Computed values

## the gas-phase ion-pair formation e⁻ + SiMeCl → SiCl⁺ + CH3⁻ + e⁻
PBE0-D3(BJ)//ωB97X-D3(BJ) results
remark: not checked against measurements
thermochemical threshold at 0 K: 10.56 eV

## SnCl2 + F⁻ channel of DEA to gaseous SnFCl2
CCSD(T)//ωB97X-D3(BJ) results
remark: not checked against measurements
thermochemical threshold at 0 K: -0.48 eV

## gas-phase dissociative electron attachment e⁻ + MeCHO → CH2CHO⁻ + H, parent molecule: acetaldehyde
CCSD(T)//ωB97X-D3(BJ) results
remark: not checked against measurements
thermochemical threshold at 0 K: 2.26 eV

## the gas-phase dissociative ionization e⁻ + GeH3(OtBu) → GeH3⁺ + OtBu + 2 e⁻
ωB97M-V//ωB97X-D3(BJ) results
remark: not checked against measurements
thermochemical threshold at 0 K: 11.59 eV

## the gas-phase dissociative electron attachment e⁻ + Si(OH)(OtBu)3 → Si(OtBu)3 + OH⁻
B2GP-PLYP-D3(BJ)//ωB97X-D3(BJ) results
remark: not checked against measurements
thermochemical threshold at 0 K: 4.11 eV

## gas-phase dissociative electron attachment e⁻ + ZnMe(NEt2) → Zn(NEt2)⁻ + CH3
PBE0-D3(BJ)//ωB97X-D3(BJ) results
remark: not checked against measurements
thermochemical threshold at 0 K: 1.92 eV

## gas-phase dissociative ionization e⁻ + AlH(NMe2)2 → AlH(NMe2)⁺ + NMe2 + 2 e⁻
B2GP-PLYP-D3(BJ)//ωB97X-D3(BJ) results
remark: not checked against measurements
thermochemical threshold at 0 K: 10.51 eV

## gas-phase ion-pair formation e⁻ + BMe2(OH2) → BMe2⁻ + H2O⁺ + e⁻
B2GP-PLYP-D3(BJ)//ωB97X-D3(BJ) results
remark: not checked against measurements
thermochemical threshold at 0 K: 12.66 eV

## the gas-phase dissociative ionization e⁻ + GeMe(CF3) → GeMe + CF3⁺ + 2 e⁻
r2SCAN-D4//ωB97X-D3(BJ) results
remark: not checked against measurements
thermochemical threshold at 0 K: 11.73 eV

## gas-phase dissociative electron attachment e⁻ + HfCpF2 → HfCpF⁻ + F
r2SCAN-D4//ωB97X-D3(BJ) results
remark: not checked against measurements
thermochemical threshold at 0 K: 6.38 eV

## gas-phase ion-pair formation e⁻ + HNiPr2 → NHiPr⁺ (rearranged) + iPr⁻ + e⁻, parent molecule: diisopropylamine
B2GP-PLYP-D3(BJ)//ωB97X-D3(BJ) results
remark: not checked against measurements
thermochemical threshold at 0 K: 8.47 eV

## the gas-phase dissociative electron attachment e⁻ + Ge(OH)(acac) → Ge(acac)⁻ + OH, acac: acetylacetonato
r2SCAN-D4//ωB97X-D3(BJ) results
remark: not checked against measurements; a ground state's spin is unsure
thermochemical threshold at 0 K: 3.53 eV

## gas-phase ion-pair formation e⁻ + BH(NMe3) → BH⁻ + NMe3⁺ + e⁻
B2GP-PLYP-D3(BJ)//ωB97X-D3(BJ) results
remark: not checked against measurements; a ground state's spin is unsure
thermochemical threshold at 0 K: 8.63 eV

## gas-phase ion-pair formation e⁻ + ZrCl3(acac) → ZrCl3⁺ + acac⁻ + e⁻, acac: acetylacetonato
PBE0-D3(BJ)//ωB97X-D3(BJ) results
remark: not checked against measurements
thermochemical threshold at 0 K: 10.19 eV

## gas-phase dissociative electron attachment e⁻ + AsH(NMe2) → AsH⁻ + NMe2
CCSD(T)//ωB97X-D3(BJ) results
remark: not checked against measurements
thermochemical threshold at 0 K: 1.30 eV

## gas-phase dissociative electron attachment e⁻ + SiF(NMe2)2 → Si(NMe2)2 + F⁻
ωB97M-V//ωB97X-D3(BJ) results
remark: not checked against measurements
thermochemical threshold at 0 K: 1.20 eV

## ion-pair production in the gas phase (e + CClBr → CBr⁺ + Cl⁻ + e)
ωB97M-V//ωB97X-D3(BJ) results
remark: not checked against measurements
thermochemical threshold at 0 K: 8.53 eV

## the gas-phase dissociative electron attachment e⁻ + Sb(NH2)3 → Sb(NH2)2⁻ + NH2
PBE0-D3(BJ)//ωB97X-D3(BJ) results
remark: not checked against measurements
thermochemical threshold at 0 K: 1.98 eV

## CHBr2 + Cl⁻ channel of DEA to gaseous CHClBr2
PBE0-D3(BJ)//ωB97X-D3(BJ) results
remark: not checked against measurements
thermochemical threshold at 0 K: -0.41 eV

## dissociative electron attachment to gas-phase Cr(OH) giving OH⁻ and Cr
PBE0-D3(BJ)//ωB97X-D3(BJ) results
remark: not checked against measurements
thermochemical threshold at 0 K: 1.89 eV

## gas-phase dissociative electron attachment e⁻ + BF3(NCMe) → BF3⁻ + MeCN, NCMe: acetonitrile
CCSD(T)//ωB97X-D3(BJ) results
remark: not checked against measurements
thermochemical threshold at 0 K: 0.93 eV

## appearance of I⁺ from gaseous MnI3 under electron impact (co-products: MnI2 + 2 e⁻)
r2SCAN-D4//ωB97X-D3(BJ) results
remark: not checked against measurements; includes a large, rough spin-orbit shift
thermochemical threshold at 0 K: 11.39 eV

## ion-pair production in the gas phase (e + TiF2(OH) → TiF(OH)⁺ + F⁻ + e)
PBE0-D3(BJ)//ωB97X-D3(BJ) results
remark: not checked against measurements
thermochemical threshold at 0 K: 10.31 eV

## electron-impact cracking of RhFCl gas to RhF⁺ + Cl + 2e⁻
B2GP-PLYP-D3(BJ)//ωB97X-D3(BJ) results
remark: not checked against measurements
thermochemical threshold at 0 K: 12.63 eV